First-principles data

crystal; symmetry; case; functional; remark; result
hexagonal Hf₅Ge₃; P6₃/mcm; at 16 GPa; PET-OMat-S (machine-learned potential); -; atomic volume 17.3 A^3/atom
CaBi3Fe3TiO12; R3; -; BEEF-vdW; doubtful: the gap is so narrow that the bands may be crossed or inverted; calculated E_gap 0.11 eV